Within r²SCAN+rVV10, Sn2Pb2S3Te (Amm2) is found to have an average electron effective mass of 0.27 m_e.
Al2GaN3 (I-4m2) (biaxially strained by -2% in the (001) plane) was studied in MS2, where its average electron effective mass equals 0.38 m_e.
In4SiO8 (C2/m) was studied in hybrid DFT (HSE06), where its average electron effective mass equals 0.27 m_e.
Sc4SeS3Cl4 (Fmm2) was studied in rVV10 (remark: doubtful), where its average electron effective mass equals 2.59 m_e.
Zn4Mg4S5Se3 (R3m) was studied in DFT (r2SCAN), where its average electron effective mass equals 0.22 m_e.
LiLaTe2 (R-3m) was studied in DFT-PBEsol, where its average electron effective mass equals 0.39 m_e.
Within BEEF-vdW, CsSnH (Ama2) is found to have an average electron effective mass of 0.19 m_e.
Within vdW-DF2, NaGeCl3 (R3c) (remark: doubtful) is found to have an average electron effective mass of 0.90 m_e.